Task: estimate the PBEsol result for MgCdS2 [R3m, #160] (under 6 GPa pressure) (remark: without LO-TO splitting).
Answer: highest zone-center phonon 384 cm-1

Task: estimate the r²SCAN result for Zr3PdZn2 [P4/mmm].
Answer: density of states within about 0.2 eV of the Fermi level 0.787 states/eV per atom, shear modulus (Hill average) 28.68 GPa, Young's modulus (Hill average) 79.84 GPa, elastic constant C11 138.8 GPa, elastic constant C12 114.5 GPa and elastic constant C13 113.5 GPa

Task: estimate the rVV10 result for HfMo4Se9Te [P3m1].
Answer: density of states within about 0.4 eV of the Fermi level 0.662 states/eV per atom, shear modulus (Hill average) 25.25 GPa, Young's modulus (Hill average) 63.28 GPa, elastic constant C11 108.4 GPa, elastic constant C12 12.62 GPa and elastic constant C13 27.24 GPa

Q: What does MACE-MPA-0 (machine-learned potential) give for HfZrIn [P4/nmm, #129]?
A: The bulk modulus is 96 GPa.

Q: What does PBEsol give for NaSr2AcTe2Se2 [P2/m] (+2% uniaxial strain along [010])?
A: The lowest optical phonon at the zone centre (negative if imaginary) is 41.80 cm⁻¹.

Q: What does MACE-MPA-0 (machine-learned potential) give for Ti3VCN [Imm2, #44]?
A: The shear modulus (Hill average) is 92.13 GPa, the Young's modulus (Hill average) is 235.3 GPa, the Poisson's ratio (Hill average) is 0.277, the longitudinal speed of sound in a polycrystal is 7.868 km/s, the transverse speed of sound in a polycrystal is 4.368 km/s and the elastic Debye temperature is 621.8 K.

Q: What does LDA give for Zn3GaAlS6 [R3m, #160]?
A: The formation energy is -0.9 eV/atom.

Task: estimate the PBEsol result for Ba2InBiO6 [Fm-3m, #225].
Answer: volume 15 Å³/atom

Task: estimate the r²SCAN result for Sc3InN4 [I4/mmm, #139] (under 1.5 GPa pressure).
Answer: theoretical band gap 1.0 eV

Q: What does PBEsol+D3 give for CuAgSi2N2O2 [Pm, #6]?
A: The theoretical smallest direct gap is 1.346 eV.

Q: What does HSE06 give for CaPtCN [P4/nmm, #129]?
A: The theoretical band gap is 0.0 eV.

Task: estimate the r2SCAN+D3(BJ) result for Hf6TeSe3 [Amm2, #38].
Answer: longest distance from Te to its first shell of neighbours 3.127 Å

Q: What does PBEsol give for Ca6Mg3AgAu2 [Cmmm]?
A: The density is 4.253 g/cm³, the mean distance to the nearest neighbour is 3.163 Å, the lattice constant a is 5.146 Å, the lattice constant b is 15.45 Å, the lattice constant c is 8.008 Å and the mean distance from Au to its 8 nearest neighbours is 3.090 Å.

Task: estimate the r²SCAN result for ZrTiB4 [P6/mmm].
Answer: resistivity times mean free path, ρλ (along c) 29.78 10⁻¹⁶ Ω m²

Q: What does PET-OMat-S (machine-learned potential) give for Ag2Ga2Se3Te [C2, #5]?
A: The volume is 27 Å³/atom.

Q: What does r²SCAN give for orthorhombic CdP2 (ε_biax = -1.2% in the (001) plane)?
A: The energy relative to the unstrained cell is 2.171 meV/atom and the mean in-plane stress, positive in tension is -1.254 GPa.

Q: What does optB88-vdW give for LuGeTe [P4/nmm]?
A: The formation energy is -0.8 eV/atom.

Q: What does PBEsol give for CsCl2 [I4/mmm, #139]?
A: The volume is 38 Å³/atom.

Task: estimate the HSE06 result for Hg2CuSbS4 [I-42m, #121].
Answer: volume 25 Å³/atom

Task: estimate the SevenNet-l3i5 (machine-learned potential) result for CsRbHOI [Cm].
Answer: bulk modulus 9 GPa

Task: estimate the r²SCAN result for ZnZrO3 [R-3] (on the lattice of ZnTiO3).
Answer: theoretical band gap 4.3 eV

Q: What does PBEsol give for ScBi2SbS6 [P1, #1]?
A: The volume is 25 Å³/atom.

Task: estimate the PBEsol result for Zr6Si2P [P-62m, #189].
Answer: resistivity at 300 K 29 μΩ cm

Q: What does PBEsol give for Hf2ZrAl3 [Cmmm, #65]?
A: The volume is 18 Å³/atom.